First-principles data

Q: What does rev-vdW-DF2 give for SnGeSTe in Pm?
A: The VRH shear modulus G is 15.78 GPa, the Hill Young's modulus E$_{H}$ is 40.83 GPa, the Poisson's ratio (Voigt–Reuss–Hill average) is 0.293, the longitudinal sound velocity v$_{l}$ (polycrystalline) is 3.281 km/s, the aggregate shear-wave velocity V$_{S}$ is 1.774 km/s and the Debye temperature Θ$_{D}$ from the average sound velocity is 191.7 K.

Q: What does r2SCAN meta-GGA give for HgZn$_{3}$S$_{2}$Se$_{2}$ in No. 6?
A: The formation energy is -0.7 eV atom⁻¹.